Q: What does r2SCAN meta-GGA give for tetragonal CoNb$_2$Ti$_2$ in I4/mmm, #139?
A: The total magnetic moment per atom is 0.00 μB/atom.

Task: estimate the r2SCAN+rVV10 result for monoclinic C$_{12}$H$_8$CuN$_4$S$_2$ in C2/c, #15.
Answer: total magnetic moment per atom 0.04 μB/atom

Q: What does r2SCAN meta-GGA give for hexagonal IrSr$_3$N$_3$ in P6$_3$/m, #176?
A: The total magnetic moment per atom is 0.13 μB/atom.

Q: What does r2SCAN+U give for MnReF6 in R-3?
A: The total magnetic moment per atom is 0.25 μB/atom.

Q: What does r2SCAN+U give for triclinic WFeLaCaO$_6$ in P1, #1?
A: The total magnetic moment per atom is 0.00 μB/atom.

Q: What does r2SCAN meta-GGA give for hexagonal Fe$_7$Y$_2$B$_3$ in P6/mmm, #191?
A: The total magnetic moment per atom is 0.00 μB/atom.

Q: What does r2SCAN+rVV10 give for cubic GdKCs$_2$Br$_6$ in Fm-3m, #225?
A: The total magnetic moment per atom is 0.70 μB/atom.

Task: estimate the r2SCAN meta-GGA result for monoclinic CuBaB$_2$O$_5$ in C2, #5.
Answer: total magnetic moment per atom 0.11 μB/atom

Task: estimate the r2SCAN+rVV10 result for monoclinic Np$_2$ScCs$_3$Te$_6$ in C2/m, #12.
Answer: total magnetic moment per atom 0.67 μB/atom

Q: What does r2SCAN+U give for Cu2MnO4 in Fdd2?
A: The total magnetic moment per atom is 0.00 μB/atom.

Q: What does r2SCAN meta-GGA give for Hf2Cr4Ge3C3 in C2/c?
A: The total magnetic moment per atom is 0.00 μB/atom.

Q: What does r2SCAN+U give for orthorhombic CoMgGeO$_4$ in Imma, #74?
A: The total magnetic moment per atom is 0.00 μB/atom.

Task: estimate the r2SCAN meta-GGA result for cubic PtCo$_6$Y$_{12}$ in Im-3, #204.
Answer: total magnetic moment per atom 0.01 μB/atom

Q: What does r2SCAN+U give for MnInF4 in P-1?
A: The total magnetic moment per atom is 0.00 μB/atom.

Task: estimate the r2SCAN meta-GGA result for Zr2Ti2In in I4/mmm.
Answer: total magnetic moment per atom 0.00 μB/atom

Q: What does r2SCAN+U give for MnGa2O4 in C2/m?
A: The total magnetic moment per atom is 0.00 μB/atom.

Q: What does r2SCAN+rVV10 give for KCuPuTe3 in Cmcm?
A: The total magnetic moment per atom is 0.00 μB/atom.

Task: estimate the r2SCAN meta-GGA result for orthorhombic Co$_2$ZrHf in Cmcm, #63.
Answer: total magnetic moment per atom 0.49 μB/atom

Q: What does r2SCAN+rVV10 give for orthorhombic Y$_4$SiSe$_2$ in Cmcm, #63?
A: The total magnetic moment per atom is 0.00 μB/atom.

Task: estimate the r2SCAN meta-GGA result for CeTiAsO2 in Cmcm.
Answer: total magnetic moment per atom 0.16 μB/atom

Q: What does r2SCAN+rVV10 give for orthorhombic RuK$_2$Br$_2$Cl$_4$ in Fmmm, #69?
A: The total magnetic moment per atom is 0.00 μB/atom.

Q: What does r2SCAN meta-GGA give for Ir₃FeCe₂Si₄ in P4̄m2, no. 115?
A: The total magnetic moment per atom is 0.00 μB/atom.

Q: What does r2SCAN meta-GGA give for cubic MgCa$_3$Sr in Pm-3m, #221?
A: The total magnetic moment per atom is 0.07 μB/atom.

Task: estimate the r2SCAN meta-GGA result for Na4CrTi3S8 in R3m.
Answer: total magnetic moment per atom 0.00 μB/atom